First-principles data

| Crystal | Symmetry | Theory | Remark | Result |
|---|---|---|---|---|
| NbTaBa$_{2}$O$_{6}$ | Fm$\bar{3}$m, cubic | r2SCAN | With all its spins parallel, the crystal lies 1.3 meV per spin above this order in r2SCAN, which is far less than in the model. So its spins don't follow the model, and none of these values can be relied on | mean atomic spin moment of niobium including its induced spin density 0.50 Bohr magnetons |
| CrZnMg$_{6}$O$_{8}$ | P4/mmm, tetragonal | r2SCAN | - | mean atomic spin moment of chromium including its induced spin density 3.97 Bohr magnetons |
| EuKPSe$_{4}$ | Pnma, orthorhombic | r2SCAN+U | - | mean atomic spin moment of europium including its induced spin density 6.97 Bohr magnetons |
| Ag2TcI6 | R-3 | r2SCAN+rVV10 | - | mean atomic spin moment of technetium including its induced spin density 3 Bohr magnetons |